Simulation summary

NaLiBe2P2 in P-3m1
functional: AFQMC
cohesive energy Ec: 3.427 eV atom⁻¹

Na3H2At in I4/mmm, ε_biax = +2% in the (001) plane
functional: r2SCAN
static εr: 11.1

TaNb3Mn2 in Fmm2
functional: MACE-MPA-0 (machine-learned potential)
enthalpy of formation: -0.03 eV atom⁻¹

ZrRh2Pd in P4/mmm, fixed TiRh2Pd cell
functional: r2SCAN
resistivity ρ at 300 K: 10.1 μΩ-cm

eta-Ti3N2 in R-3m, under 15 GPa
functional: MACE-MPA-0 (machine-learned potential)
volume: 10.6 A^3/atom

ZrVC in P21/m
functional: r²SCAN+SOC
volume: 14.3 A^3/atom

TiV2Ru in F-43m, under 6 GPa
functional: AM05
theoretical energy band gap: 0.00 eV

TiPt2 in I4/mmm, fixed HfPt2 cell
functional: BLYP
near-Fermi-level density of states (DOS, window half-width ≈ 0.2 eV): 0.782 states/eV per atom
mean Fermi velocity ⟨vF⟩: 2.710 10⁵ m/s

Cd3Hg2S4Te in Imm2, under 2 GPa
functional: PET-MAD-S 1.6 (machine-learned potential)
remark: without LO-TO splitting
highest Γ-point phonon frequency: 282 cm^-1

Cd2Zn2SeS3 in C2
functional: BEEF-vdW
me*: 0.13 m_0

HfZrMoIr in F-43m
functional: HSE06
single-crystal elastic constant C44: 74.69 GPa
Poisson's ratio (Voigt–Reuss–Hill average): 0.296
polycrystalline P-wave velocity: 4.957 km/s
polycrystalline transverse sound velocity: 2.670 km/s
Debye temperature from elastic constants: 341.5 K

MgHfN2 in R-3m, at 2.5 GPa
functional: SevenNet-l3i5 (machine-learned potential)
softest optical mode frequency at q = 0 (negative if unstable): 163.9 cm^-1

Mg2Pb3S5 in R-3m, +2% uniaxial strain along [1-100]
functional: r2SCAN
theoretical Eg (direct): 1.224 eV

Mg2Cd2S3Te in Cmmm
functional: r2SCAN
softest optical mode frequency at q = 0 (negative if unstable): 40.25 cm^-1

Ag2GaAlSe4 in I-4
functional: MVS
theoretical Eg (direct): 2.075 eV

FrLuS2 in P63/mmc
functional: r2SCAN
density ρ: 6.712 g/cc
nearest-neighbor distance averaged over all atoms: 2.925 Å
unit-cell parameter a: 4.019 Å
c: 16.35 Å
mean S-site bond distance (CN = 3): 2.724 Å

Si3Ge2Sn in P3m1, under uniaxial strain of -2.4% in the [0001] direction
functional: GFN1-xTB (tight binding)
volume: 23.8 A^3/atom

C3BrN in P21/m, under 3 GPa
functional: r²SCAN+D3(BJ)
softest optical mode frequency at q = 0 (negative if unstable): 59.59 cm^-1

Au3In in Pmmn, +1.5% biaxial strain in the (001) plane
functional: HSE12s
remark: doubtful
strain energy: 3.829 meV per atom

TaNiCo4 in F-43m
functional: r2SCAN
remark: doubtful
G_VRH: 80.82 GPa
Hill Young's modulus EH: 215.3 GPa
single-crystal elastic constant C11: 308.6 GPa
single-crystal elastic constant C12: 165.8 GPa
single-crystal elastic constant C44: 87.78 GPa
Poisson's ratio (Voigt–Reuss–Hill average): 0.332

Nb5Ga in P2/m
functional: LDA
remark: doubtful: it includes the strain energy of another functional's geometry
enthalpy of formation: -0.12 eV atom⁻¹

RhPSe in P213
functional: HSEsol+SOC
remark: without LO-TO splitting
highest Γ-point phonon frequency: 418 cm^-1

ZrTiN2 in C2/m
functional: r2SCAN
near-Fermi-level density of states (DOS, window half-width ≈ 0.4 eV): 0.389 states/eV per atom
largest normal-mode wavenumber at the simulation cell's Brillouin-zone center: 535.4 cm^-1

NaAsSe2 in R-3m
functional: PBEsol
softest optical mode frequency at q = 0 (negative if unstable): 88.61 cm^-1